Calculated properties

| crystal | space group | theory | result |
|---|---|---|---|
| CoSiSm | P4/nmm | r2SCAN | PDOS(E_F) of samarium 5d orbitals per eV per atom of Sm 0.43; PDOS(E_F) of cobalt 3d orbitals per eV per atom of Co 0.34; PDOS(E_F) of silicon 3p orbitals per eV per atom of Si 0.20 |
| MoMnGaC | P-6m2 | r2SCAN | PDOS(E_F) of molybdenum 4d orbitals per eV per atom of Mo 0.94; PDOS(E_F) of manganese 3d orbitals per eV per atom of Mn 0.83; PDOS(E_F) of gallium 4s orbitals per eV per atom of Ga 0.064; PDOS(E_F) of gallium 4p orbitals per eV per atom of Ga 0.14; PDOS(E_F) of carbon 2p orbitals per eV per atom of C 0.11 |
| Rh₂SiZr | Cmcm | r2SCAN | PDOS(E_F) of rhodium 4d orbitals per eV per atom of Rh 0.46; PDOS(E_F) of zirconium 4d orbitals per eV per atom of Zr 0.60; PDOS(E_F) of silicon 3p orbitals per eV per atom of Si 0.24 |
| In₅Pt₁₁ | P2/m | r2SCAN | PDOS(E_F) of platinum 5d orbitals per eV per atom of Pt 0.51; PDOS(E_F) of indium 5s orbitals per eV per atom of In 0.085; PDOS(E_F) of indium 5p orbitals per eV per atom of In 0.11 |